vdW-DF3-opt2 run on Hf2S3Se (space group P-3m1), two-dimensional structure, 1 layer (remark: doubtful: it includes the strain energy of another functional's geometry) finished: formation energy = -1.57 eV per atom
PET-OMat-S (machine-learned potential) run on PtIn4 (space group P4/nbm) finished: formation energy = -0.26 eV per atom
MACE-MPA-0 (machine-learned potential) run on CoNi3Al3 (space group Imm2) finished: formation energy = -0.38 eV per atom
r²SCAN run on Sr3NiAu (space group C2/m) finished: formation energy = -0.31 eV per atom